r2SCAN+rVV10 gives the reaction N-H* + RuCp2 → N-Ru(C5H5)* + CpH (RuCp2 = bis(cyclopentadienyl)ruthenium) on amorphous Si3N4 with 4.3 NH2 and 4.3 NH per nm² (1.16 nm² cell) (remark: one patch of a glass that a learned potential made; the slab has a lower form) a partial charge of the reacting N atom at the transition state from Bader analysis of -1.59 e, a partial charge of the reacting H atom at the transition state from Bader analysis of 0.28 e and a partial charge of the reacting Ru atom at the transition state from Bader analysis of 0.78 e.